MoPd2 (I4/mmm); SevenNet-0 (machine-learned potential); formation energy -0.2 eV/atom
Cs4RbAuO2Te (P4/mmm); DFT (PBEsol); formation energy -1.1 eV/atom